First-principles data

Crystal, Space group, Functional, Result, expt.
BiGeSe, No. 12, r²SCAN+rVV10, volume per atom 29.6 Å³/atom, -
FeAl, No. 123, DFT-r2SCAN, volumetric mass density 5.44 g/cc; E_hull (compound itself excluded from the hull) 56 meV/atom; cohesive energy Ec 4.33 eV per atom; total density of states (TDOS) at EF 0.50 per eV per atom, FeAl (Pm-3m): density = 5.56 g/cm³